Simulation summary

Crystal; Space group; Case; Theory; Remark; Result
ruthenium monoaluminide; Pm-3m; Ge-on-Ru substitution (GeRu); PBEsol on r²SCAN geometries; not checked against measurements; Ge impurity formation energy, referenced to bulk Ge and bulk Ru 0.81 eV
polar orthorhombic (Pca21) HfO2 with Ca on 3.12% of the cation sites and compensating vacancies on 1.56% of the O sites; -; (001) film at +2% biaxial strain, one quasi-random Hf31CaO63 cell; r²SCAN+rVV10; -; "effective coordination number of calcium 5.9; mean bond length around Ca 2.317 Å; effective coordination number of hafnium 6.6; mean bond length around Hf 2.140 Å; effective coordination number of oxygen 3.3; mean bond length around O 2.142 Å"
H-precovered AlN(000-1); -; "reaction Mg(C5H5)2(g) + H* → MgC5H5* + C5H6(g) (exchange with a surface group; the molecule's C atom bonds to the surface group's H atom, and the rest of the molecule stays on the surface) at a surface N atom, 0.75 ML H coverage, 1.00 nm² surface cell"; r²SCAN+rVV10; crowded by its periodic images; "zero-point correction to the activation barrier (from an intermediate) -0.08 eV; zero-point vibrational energy (ZPVE) correction to the TS energy, relative to the separated reactants -0.10 eV"
monoclinic hafnium dioxide; P21/c; interstitial C (C_i), total magnetic moment 1 μB for q = +3 and 0 μB for q = +2, metastable configuration at q = +3; HSE06; one charge is never the lowest (negative U); "offset ΔQ of the potential energy curve minima for charge states +3 and +2 2.94 amu^½ Å; largest atom displacement on changing charge state, +3/+2 0.17 Å"
the reaction Ti(NH2)Br2* → Ti(NH2)Br* + Br* on N/Ti-terminated TiN(100); -; -; rev-vdW-DF2; this method puts whole depositions too far uphill; ΔE of reaction with adsorbates at infinite separation 0.64 eV
gaseous In(MeCp)⁻; -; doublet, anion of: (methylcyclopentadienyl)indium; ωB97X-D3(BJ); "more diffuse functions might bind the anion more; the ion is at best metastable"; "shortest centre–ligand In–C bond distance 2.840 Å; max. central atom-ligand distance d(In-C) 3.031 Å"
free-standing (111)-cut slab of CaF₂-type CeO2 (Fm-3m) containing 3 cation planes; -; clean slab; HSE06 on r²SCAN+rVV10 geometries; not checked against measurements; "surface formation energy (mean of both faces) 0.8 J/m^2; energy relative to the bulk cubic (fluorite, Fm-3m) phase 431.3 meV per cation; absolute vacuum-level difference between the two surfaces 0.01 eV"
reaction Mo((CH3)3CN)2(N(CH3)2)2* → Mo((CH3)3CN)(N(CH3)2)2* + (CH3)3CN* on Mo(110) precovered with 9.1 NH per nm²; -; in-plane cell area 1.75 nm²; rev-vdW-DF2; "this method missed its lab check on clean surfaces' barriers; it may split as it lands; the layer rearranges into a higher form than its reference, and a lower one may exist"; energy barrier for the surface reaction from the adsorbed initial state 1.37 eV
amorphous indium gallium zinc oxide with an atomic ratio of In:Ga:Zn = 1:4:1; -; "O atom (bonded to 1 In and 2 Ga; 3.13 Å from the defect) at an O vacancy holding one H (charge +1; as H on metal; the missing O was bonded to 1 In and 2 Ga; nearest metals Zn at 2.0 Å, In at 2.3 Å, Ga at 2.7 Å, Ga at 3.1 Å and Ga at 3.4 Å)"; LAK on r²SCAN geometries; "such values missed their lab check; a learned potential made the glass; includes a lasting rearrangement of the glass"; C_Q(¹⁷O) 3.51 MHz
amorphous Si3N4, surface groups: 4.3 NH2/nm² + 4.3 NH/nm²; -; "reaction N-H* + RuCp2 → N-Ru(C5H5)* + CpH (RuCp2 = bis(cyclopentadienyl)ruthenium) at a full inhibitor layer of acetylacetone (enol) (bound by Hacac + NH2* → C5H7O2* + NH3; 3.4 per nm²), lateral cell area 1.16 nm², under 10 Pa of gas"; transition-state theory on optB88-vdW//r²SCAN+rVV10; "not checked against measurements; from a constrained structure, not a true saddle; its edge-sharing tetrahedra may be unusually reactive; one patch of a glass that a learned potential made; the slab has a lower form; with estimated vibrations"; "Arrhenius activation energy Ea with the adsorbed state as initial state, T = 250 °C 6.13 eV; log k (base 10, k in s⁻¹) for the surface reaction from the adsorbed state at 250 °C -47.3; log10 of the reactive uptake coefficient at 250 °C -57.2"
F_Al in NiAl(110) (Al/Ni-terminated, site depth 4.2 Å); -; F moves off-site on relaxation; rev-vdW-DF2; this method missed its lab check on pure metals; substitution energy of F for Al (F referenced to gas-phase HF minus ½ H2, Al to solid Al) 3.42 eV
metallic rhodium; Fm-3m; Cu substituting for Rh at an intrinsic stacking fault (ISF) on (111); r2SCAN; -; "net atomic charge of Cu from Bader analysis, site nearest the fault plane 0.24 e; nearest-neighbour distance of Cu at the site closest to the fault plane 2.673 Å; Q_Bader(Cu), far from the fault 0.24 e; nearest-neighbor distance of Cu far from the fault 2.68 Å; relaxation volume at a bulk-like site far from the fault plane -1.6 Å3"
Al6Re; Cmcm; vacancy-mediated Al self-diffusion jump, hop between symmetry-related 8f Al sites 2.69 Å apart, Δr = (0, 0, 0.3) in direct coordinates; RPBE + a wind-force scattering model; "the same calculation in r2SCAN missed its lab check; the calculated sign isn't robust; its sign is often wrong in transition metals"; electron-wind coefficient K = Z*_wind ρ for current along the jump (negative for a push along the electron flow) 16 μΩ-cm
Si30C10O55H30 supercell representing OSG (SiCOH) with 1 terminal methyl per 3 Si; -; reaction Si-CH3 + H2O → Si-OH + CH4 of one molecule with one Si-CH3 bond, at one 1.83 Å bond picked as typical, with the attacked Si bonded to O at 1.61, O at 1.63, O at 1.65 and C at 1.83 Å, and the leaving C to 3 H and 1 Si at angles of 110°, 111° and 112° to the bond, at the transition state; r²SCAN+rVV10; the glass is a bond-switching model; "partial charge of the attacked silicon from Bader analysis 3.20 e; q_Bader(leaving C) -0.68 e; partial charge (Bader) on the molecule's O -1.34 e; Bader charge of the transferred hydrogen 0.43 e"
the gas-phase reaction Al(CH3CH(CH2)CH3)Br2 → AlHBr2 + CH3C(CH2)CH3; -; -; transition-state theory on PBE0-D3(BJ) with Lindemann falloff; "the same calculation in ωB97M-V missed its lab check on main-group rates; the saddle lies below the separated products"; log10 k(T, p) in s⁻¹ for T = 300 °C, p = 100 Pa, bath gas N2 2.2
cluster of 6 Ru atoms on the clean Ta termination of θ-TaN(0001); -; lowest-energy isomer identified, without surface reaction; r²SCAN+rVV10; "this method missed its lab check; the program warned about an electronic state; the slab's magnetism may be an artefact"; "Eb/n relative to isolated adatoms (positive = attractive) -0.22 eV; per-atom energy with the bulk metal as zero -0.10 eV; average energy per atom needed to remove all atoms of the cluster from the surface to vacuum as free atoms 6.77 eV; fragmentation energy into adsorbed clusters of 3 and 3 atoms 0.08 eV"